Computed values

When nickel-site cobalt (Co_Ni) (next to 8 Al and 3 Ti) in trigonal Ti2Ni2Cu2Al9 [P3m1] (16.7% Co doping) is calculated with r2SCAN, the density of electronic states g(E) within roughly 0.4 eV on either side of the Fermi level is 0.437 states/eV per atom. We ran PBE on tetragonal PdZnAl4 [I422] and found that its density of electronic states g(E) within roughly 0.4 eV on either side of the Fermi level is 0.348 states/eV per atom. We ran PBE on tetragonal NiCuAl2 [P4/mmm] and found that its density of electronic states g(E) within roughly 0.4 eV on either side of the Fermi level is 0.236 states/eV per atom. When a neutral selenium vacancy (V_Se) (next to 3 W) in hexagonal TaWSe4 [P-6m2] (24 atoms per supercell) is calculated with rev-vdW-DF2 (remark: doubtful), the density of electronic states g(E) within roughly 0.4 eV on either side of the Fermi level is 0.444 states/eV per atom. When niobium-site bismuth (Bi_Nb) in WC-type niobium(III) nitride (12.5% Bi doping) is calculated with PBEsol, the density of electronic states g(E) within roughly 0.4 eV on either side of the Fermi level is 0.219 states/eV per atom. When monoclinic PtNi3Ge2Si2 [Pm] is calculated with r2SCAN+rVV10, the density of electronic states g(E) within roughly 0.4 eV on either side of the Fermi level is 0.286 states/eV per atom. When a 2D sheet of ordered W0.5Mo0.5Te2 is calculated with PBEsol, the density of electronic states g(E) within roughly 0.4 eV on either side of the Fermi level is 0.255 states/eV per atom. We ran PBE on orthorhombic Hf2Ti2CN3 [Pmm2] and found that its density of electronic states g(E) within roughly 0.4 eV on either side of the Fermi level is 0.365 states/eV per atom.